Calculations on SrZnInGa₂ [C2, #5] with r2SCAN+rVV10+SOC yield a near-Fermi-level density of states (DOS, window half-width ≈ 0.4 eV) of 0.282 states/eV per atom.
Calculations on CoPdNi₂N [P4/mmm, #123] with WC (remark: not the ground state) yield a near-Fermi-level density of states (DOS, window half-width ≈ 0.4 eV) of 1.397 states/eV per atom and a largest atomic spin magnetic moment of 1.341 Bohr magnetons.
Calculations on NbCo₂ [Fd-3m, #227] with HSE12s yield a near-Fermi-level density of states (DOS, window half-width ≈ 0.4 eV) of 0.685 states/eV per atom.
Calculations on Pb4S3O5 [P1] with r2SCAN meta-GGA yield a near-Fermi-level density of states (DOS, window half-width ≈ 0.4 eV) of 0.330 states/eV per atom.
Calculations on GaAs₂ [Pa-3, #205] with rSCAN (remark: doubtful) yield a near-Fermi-level density of states (DOS, window half-width ≈ 0.4 eV) of 0.491 states/eV per atom.
With PBEsol+SOC, we obtain for L12 TiPd3 [Pm-3m] a near-Fermi-level density of states (DOS, window half-width ≈ 0.4 eV) of 0.911 states/eV per atom.
Calculations on ScAlB4 [Pmmm] with GGA-PBEsol yield a near-Fermi-level density of states (DOS, window half-width ≈ 0.4 eV) of 0.212 states/eV per atom, an arithmetic mean of the Voigt and Reuss shear moduli of 151.7 GPa, a polycrystalline Young's modulus (Hill) of 363.9 GPa, a Γ-point frequency of the computational cell's topmost phonon branch of 958.8 cm^-1, an E_mix (ref. ScB₂ and AlB₂, both P6/mmm) of -14.09 meV atom⁻¹ and an isotropic Poisson ratio (VRH) of 0.200.
With r2SCAN+D3(BJ), we obtain for NbS2 [C2/m] a near-Fermi-level density of states (DOS, window half-width ≈ 0.4 eV) of 0.512 states/eV per atom and a Γ-point frequency of the computational cell's topmost phonon branch of 401.6 cm^-1.
With GGA-PBEsol, we obtain for omega-phase niobium a near-Fermi-level density of states (DOS, window half-width ≈ 0.4 eV) of 0.996 states/eV per atom and a Γ-point frequency of the computational cell's topmost phonon branch of 247.9 cm^-1.
Calculations on Sc4Mn5RuSn2 [C2/m] with GGA-PBEsol yield a near-Fermi-level density of states (DOS, window half-width ≈ 0.4 eV) of 1.165 states/eV per atom, a spin polarisation of the electronic states near the Fermi level of -64.54 %, an arithmetic mean of the Voigt and Reuss shear moduli of 47.88 GPa, a polycrystalline Young's modulus (Hill) of 127.4 GPa, a Γ-point frequency of the computational cell's topmost phonon branch of 269.3 cm^-1 and a largest atomic spin magnetic moment of 2.175 Bohr magnetons.
With HSE06 hybrid DFT, we obtain for MnP-type palladium monogermanide [Pnma, #62] a near-Fermi-level density of states (DOS, window half-width ≈ 0.4 eV) of 0.260 states/eV per atom and a Γ-point frequency of the computational cell's topmost phonon branch of 240.8 cm^-1.
With TM, we obtain for RuRh3Sn8 [P422] a near-Fermi-level density of states (DOS, window half-width ≈ 0.4 eV) of 0.397 states/eV per atom.